{"compound": "PbSiAs2", "space_group": "I-42d", "method": "r2SCAN", "crystal density [g/cc]": 6.346, "average nearest-neighbor distance [Å]": 2.523, "a [Å]": 6.924, "c lattice constant [Å]": 8.408, "mean Pb-site bond distance (CN = 4) [Å]": 3.040}
{"compound": "tetragonal Pd7 Zn1", "space_group": "I4/mmm, no. 139", "method": "r2SCAN", "crystal density [g/cc]": 11.44, "average nearest-neighbor distance [Å]": 2.725, "a [Å]": 3.879, "c lattice constant [Å]": 15.63, "mean Zn-site bond distance (CN = 12) [Å]": 2.727}
{"compound": "triclinic Hf2 S1 Se1 Sn1 Te4", "space_group": "P1, no. 1", "method": "rVV10", "crystal density [g/cc]": 6.595, "average nearest-neighbor distance [Å]": 2.754, "a [Å]": 6.269, "b-axis length [Å]": 6.958, "c lattice constant [Å]": 7.215, "mean Se–neighbor distance (3 nearest neighbors) [Å]": 2.774}
{"compound": "TaMo", "space_group": "Cmme", "method": "r2SCAN", "crystal density [g/cc]": 13.74, "average nearest-neighbor distance [Å]": 2.712, "a [Å]": 3.214, "b-axis length [Å]": 4.635, "c lattice constant [Å]": 8.985, "mean Mo-site bond distance (CN = 14) [Å]": 2.950}
{"compound": "trigonal Cd5 Hg1 S6", "space_group": "P31m, no. 157", "method": "r2SCAN", "crystal density [g/cc]": 5.181, "average nearest-neighbor distance [Å]": 2.545, "a [Å]": 7.219, "c lattice constant [Å]": 6.781, "mean S-site bond distance (CN = 4) [Å]": 2.549}
{"compound": "tetragonal Ge1 Mg1 N4 Sc2", "space_group": "I-42m, no. 121", "method": "r2SCAN", "crystal density [g/cc]": 3.822, "average nearest-neighbor distance [Å]": 1.969, "a [Å]": 4.789, "c lattice constant [Å]": 9.203, "mean Ge-site bond distance (CN = 4) [Å]": 1.887}
{"compound": "monoclinic Cu1 Ga3 Y2", "space_group": "Cm, no. 8", "method": "PBEsol", "crystal density [g/cc]": 6.593, "average nearest-neighbor distance [Å]": 2.654, "a [Å]": 10.20, "b-axis length [Å]": 4.331, "c lattice constant [Å]": 7.063, "conventional-cell β [degrees]": 133.3}
{"compound": "Ca2Cu3Si", "space_group": "R-3m", "method": "r2SCAN", "crystal density [g/cc]": 4.879, "average nearest-neighbor distance [Å]": 2.723, "a [Å]": 5.320, "c lattice constant [Å]": 12.45, "mean Cu-site bond distance (CN = 12) [Å]": 2.847}
{"compound": "tetragonal B2 C2 Sr1", "space_group": "I4/mcm, no. 140", "method": "r2SCAN", "crystal density [g/cc]": 3.734, "average nearest-neighbor distance [Å]": 1.808, "a [Å]": 5.395, "c lattice constant [Å]": 8.144, "mean Sr-site bond distance (CN = 16) [Å]": 2.895}
{"compound": "MgSc2SeS2Te", "space_group": "P1", "method": "r2SCAN", "crystal density [g/cc]": 3.063, "average nearest-neighbor distance [Å]": 2.516, "a [Å]": 5.914, "b-axis length [Å]": 6.025, "c lattice constant [Å]": 7.112, "mean Sc-site bond distance (CN = 4) [Å]": 2.564}
{"compound": "Ag2CdGeS2Te2", "space_group": "Fmm2", "method": "r2SCAN", "crystal density [g/cc]": 5.464, "average nearest-neighbor distance [Å]": 2.463, "a [Å]": 8.299, "b-axis length [Å]": 8.723, "c lattice constant [Å]": 12.09, "mean Ge-site bond distance (CN = 2) [Å]": 2.275}
{"compound": "tetragonal Cd2 Ni3 W1", "space_group": "P4/mmm, no. 123", "method": "r2SCAN", "crystal density [g/cc]": 11.50, "average nearest-neighbor distance [Å]": 2.648, "a [Å]": 2.772, "mean Cd-site bond distance (CN = 12) [Å]": 2.743}
{"compound": "orthorhombic Mo1 Nb1", "space_group": "Imma, no. 74", "method": "r2SCAN", "crystal density [g/cc]": 9.375, "average nearest-neighbor distance [Å]": 2.756, "a [Å]": 3.218, "b-axis length [Å]": 4.518, "c lattice constant [Å]": 9.202, "min. NN distance for Mo [Å]": 2.737}
{"compound": "cubic Bi1 Ga4 Sb3", "space_group": "P-43m, no. 215", "method": "r2SCAN", "crystal density [g/cc]": 5.981, "average nearest-neighbor distance [Å]": 2.673, "a [Å]": 6.187, "mean Sb–neighbor distance (4 nearest neighbors) [Å]": 2.667, "mean Bi–neighbor distance (4 nearest neighbors) [Å]": 2.718}
{"compound": "triclinic Be1 Cu2 Ge1 Se3 Te1", "space_group": "P1, no. 1", "method": "r2SCAN", "crystal density [g/cc]": 5.523, "average nearest-neighbor distance [Å]": 2.333, "a [Å]": 5.595, "b-axis length [Å]": 5.632, "c lattice constant [Å]": 6.730, "mean Te–neighbor distance (4 nearest neighbors) [Å]": 2.524}
{"compound": "hexagonal Au1 Ge1 Zr1", "space_group": "P-6m2, no. 187", "method": "r2SCAN", "crystal density [g/cc]": 10.89, "average nearest-neighbor distance [Å]": 2.691, "a [Å]": 4.409, "c lattice constant [Å]": 6.535, "mean Ge-site bond distance (CN = 3) [Å]": 2.559}